First-principles data

Task: estimate the PBEsol+D3(BJ) result for an ultrathin sheet of Bi$_4$Sb$_2$S$_2$Te$_7$ (remark: doubtful).
Answer: electron affinity 4.8 eV

Task: estimate the PBEsol+DMFT result for MnAu$_4$Ag (101) in P4/mmm (9.4 Å film) (remark: not the ground state).
Answer: largest lasting moment of a d shell in the paramagnet 4.045 μB and largest instantaneous moment of a d shell 4.110 μB

Task: estimate the r²SCAN result for As substituting for Ge in Mg3PtGa3Ge2 in P-62m (16.7% As) (remark: doubtful).
Answer: density of states within about 0.4 eV of the Fermi level 0.149 states/eV per atom

Q: What does r²SCAN give for Hf substituting for Sc in La3Sc2Ge3 in P63/mcm (1 in 8)?
A: The lattice constant a is 8.726 Å, the lattice constant c is 6.305 Å, the mean distance from the doped site to its 8 nearest neighbours is 3.037 Å and the change in volume per atom is -0.662 %.

Q: What does GGA-PBEsol give for SrPdP (11$\bar{2}$0) in P$\bar{6}$m2 (6.1 Å film)?
A: The surface energy is 1.2 J/m2.

Task: estimate the HISS result for a neutral Co vacancy defect (VCo) in Ti$_4$CoBi$_2$ in C2/c (28-atom cell).
Answer: density of states within about 0.4 eV of the Fermi level 0.555 states/eV per atom

Task: estimate the r2SCAN+rVV10 result for Mn substituting for Ru (14-fold site) in Ru2PtNiAl4 in P4mm (1 in 8) (remark: doubtful).
Answer: density of states within about 0.4 eV of the Fermi level 0.341 states/eV per atom and net spin moment of the cell 3.612 μB

Q: What does GGA-PBEsol give for YAgTe$_2$ in P$\bar{3}$m1 (remark: doubtful: the gap is so narrow that the bands may be inverted)?
A: The mean electron effective mass is 0.33 m_e.

Q: What does optB86b-vdW give for HgBiAs (11$\bar{2}$0) in R3m (10.0 Å film)?
A: The electron affinity is 3.9 eV.

Task: estimate the PBEsol+DMFT result for V4Ru3Co in P4/mmm.
Answer: largest lasting moment of a d shell in the paramagnet 0.862 μB and largest instantaneous moment of a d shell 1.917 μB

Experiment gives CePdSb (phase not stated) an ordered moment of 0.9 μB (for Ce, low temperature).
Q: What does SCAN+rVV10 give for CePdSb in P6$_3$/mmc?
A: The density of states within about 0.4 eV of the Fermi level is 0.775 states/eV per atom, the spin polarisation near the Fermi level is 69.17 % and the largest spin moment on one atom is 0.971 μB.

Task: estimate the RPA@r2SCAN result for V3Cr5 in Im-3m.
Answer: formation energy -0.1 eV/atom

Q: What does r2SCAN+D3(BJ) give for substitutional Ti on the Ga site (TiGa) (site 2 of 3) in InGa$_5$Sb$_6$ in P2 (1 in 10)?
A: The computed widest gap near the Fermi level is 0.384 eV and the computed gap between filled and empty levels is 0.384 eV.

Q: What does HSE12s give for the (010) surface of Ba4AsSe2 in Cmcm (15.1 Å film) (remark: doubtful)?
A: The density of states within about 0.2 eV of the Fermi level is 0.536 states/eV per atom.

Q: What does r2SCAN+SOC give for substitutional C on the N site (CN) (next to 4 Sc and 1 Y) in YSc$_2$N$_3$ in Cmcm (1 in 18)?
A: The substitution energy is 4.4 eV.

Task: estimate the r²SCAN result for Cd substituting for Zn (14-fold site) in Cu4Zn8Sn in C2/m (1 in 16).
Answer: substitution energy 0.3 eV

Q: What does r²SCAN give for Bi2GeO5 in Cmc21?
A: The formation energy is -1.6 eV/atom.

Q: What does GGA-PBEsol give for Ti3Si2 in P4/mbm?
A: The formation energy is -0.8 eV/atom.

Task: estimate the HSE03 result for Y3Ag2In in P4/mmm.
Answer: density of states within about 0.2 eV of the Fermi level 0.587 states/eV per atom

Task: estimate the GGA-PBEsol result for Ag3AuCd2O8 in P-1.
Answer: volume 12 Å³/atom

Q: What does PET-OMat-S (machine-learned potential) give for Ba$_2$TiS$_3$Se in Immm (remark: without LO-TO splitting)?
A: The highest zone-center phonon frequency is 279 cm-1.

Task: estimate the r²SCAN result for the (11-20) surface of BaAgSi in P63/mmc (4.4 Å film).
Answer: density of states within about 0.2 eV of the Fermi level 1.020 states/eV per atom

Task: estimate the GGA-PBEsol result for a neutral Nb-on-Zr antisite (NbZr) in Hf$_2$ZrNbN$_4$ in P4/mmm (32-atom cell, from the pure elements).
Answer: formation energy 1.3 eV

Task: estimate the HISS+SOC result for Y$_2$Sc$_5$N$_7$ (100) in C2/m (10.2 Å film).
Answer: computed band gap 2.0 eV

Task: estimate the r²SCAN result for the (001) surface of Co3Si in Cmcm (5.5 Å film).
Answer: density of states within about 0.2 eV of the Fermi level 0.645 states/eV per atom, spin polarisation near the Fermi level -45.19 % and largest spin moment on one atom 1.964 μB

Task: estimate the r²SCAN result for Hf$_4$C$_3$ (10$\bar{1}$1) in R$\bar{3}$m (8.5 Å film).
Answer: work function 4.3 eV

Q: What does GGA-PBEsol give for a neutral As-on-Ga antisite (site 3 of 3) in In4Ga3PAs6 in P1 (28-atom cell)?
A: The computed gap between filled and empty levels is 0.057 eV.

Task: estimate the r²SCAN result for CoGe (100) in Pnma (8.0 Å film).
Answer: mean distance to the nearest neighbour 2.402 Å, distance between the film's outermost nuclei 7.563 Å and shortest distance between two atoms 2.355 Å

Q: What does GGA-PBEsol give for substitutional Cd on the Ga site (CdGa) (14-fold site) in ScRuGa$_3$ in Pm$\bar{3}$m (1 in 18)?
A: The substitution energy is 0.2 eV.

Task: estimate the HSE result for the (10-10) surface of Mg2Eu in P63/mmc (16.2 Å film).
Answer: density of states within about 0.2 eV of the Fermi level 0.625 states/eV per atom, spin polarisation near the Fermi level -6.89 % and largest spin moment on one atom 7.188 μB

Q: What does r²SCAN give for GaAl3Sb4 in I-42m?
A: The lattice constant a is 6.173 Å and the lattice constant c is 24.63 Å.

Q: What does r2SCAN+rVV10 give for the (110) surface of MgHfNiZn in F-43m (6.7 Å film)?
A: The density of states within about 0.2 eV of the Fermi level is 0.734 states/eV per atom.